Simulation summary

1. Ba(ClO4)2 [Fddd]: r2SCAN with spin–orbit coupling valence spin splitting 0.00 meV, valence spin splitting coefficient α 0.00 eV Å, conduction spin splitting 0.00 meV, conduction spin splitting coefficient α 0.00 eV Å
2. Li16 N8 Nb2 O1 [R-3, no. 148]: r2SCAN with spin–orbit coupling valence spin splitting 0.00 meV, valence spin splitting coefficient α 0.00 eV Å, conduction spin splitting 0.00 meV, conduction spin splitting coefficient α 0.00 eV Å